Calculated properties

With r2SCAN+rVV10, we obtain for Be5SeTe4 (No. 160) a volume of 21.3 A^3/atom. With r2SCAN, we obtain for the indium selenide In4Se5 (No. 87) a volume of 25.4 A^3/atom.